{"compound": "Ir2PdPtO8", "space_group": "Immm", "method": "GGA-PBEsol", "remark": "doubtful: the cell and its end members may not have kept one structure", "alloy formation enthalpy from the Cmmm parent compounds IrPdO4 and IrPtO4 [meV atom⁻¹]": -3.367}